r2SCAN gives a Ga atom (bonded to 4 O; 3.55 Å from the defect) at an O vacancy holding two H (charge +2; as one H on metal and a hydroxyl; the missing O was bonded to 2 Ga and 1 Zn; nearest metals Ga at 2.0 Å, Zn at 2.1 Å, Ga at 2.5 Å, Ga at 3.1 Å and In at 3.4 Å) in InGaZnO4 with an amorphous structure (remark: such values missed their lab check; a learned potential made the glass) a ⁷¹Ga C_Q of 19.6 MHz and an asymmetry parameter η of the electric field gradient tensor of 0.21.